First-principles data

[BEEF-vdW (VASP)] O2 on monolayer rhodium supported on iridium (111) at an oxygen coverage of 3/8 monolayer (oxygen placed next to the pair): E_act (O2 diss.) = 0.28 eV, dissociative adsorption energy of O2 = -1.89 eV, work function before O2 adsorption = 6.35 eV
[PET-MAD (a learned potential)] O2 on O-precovered Ir(111) (θO = 3/8 ML, O away from the pair): E_act (O2 diss.) = 0.00 eV, dissociative adsorption energy of O2 = -4.20 eV
[PET-MAD (a learned potential)] O2 on 3/4 ML O/Tc(0001) under -4.8% lattice strain: E_act (O2 diss.) = 0.00 eV, dissociative adsorption energy of O2 = -7.45 eV
[the mean of r2SCAN and BEEF-vdW] O2 on monolayer rhenium supported on osmium (0001) at a strain of -4% and an oxygen coverage of 1/2 monolayer: E_act (O2 diss.) = 0.21 eV, dissociative adsorption energy of O2 = -5.67 eV, work function before O2 adsorption = 6.05 eV
[r2SCAN (our DFT code)] O2 on Au(111), bare: E_act (O2 diss.) = 1.4 eV, dissociative adsorption energy of O2 = -0.384 eV, work function before O2 adsorption = 5.31 eV
[HSE06 (VASP)] O2 on (111)-oriented platinum with an oxygen adlayer of 1/2 monolayer: E_act (O2 diss.) = 2.4 eV, dissociative adsorption energy of O2 = 0.854 eV, work function before O2 adsorption = 6.31 eV
[HSE06 (our DFT code)] O2 on (0001)-oriented ruthenium with an oxygen adlayer of 1/2 monolayer: E_act (O2 diss.) = 0.86 eV, dissociative adsorption energy of O2 = -3.42 eV, work function before O2 adsorption = 6.05 eV
[PET-MAD (a learned potential)] O2 on a monolayer of Ru on Re(0001), with oxygen at 1/4 ML: E_act (O2 diss.) = 0.00 eV, dissociative adsorption energy of O2 = -6.51 eV
[the mean of r2SCAN and BEEF-vdW] O2 on (110)-oriented molybdenum with an oxygen adlayer of 3/4 monolayer: E_act (O2 diss.) = 0.00 eV, dissociative adsorption energy of O2 = -6.74 eV, work function before O2 adsorption = 6.04 eV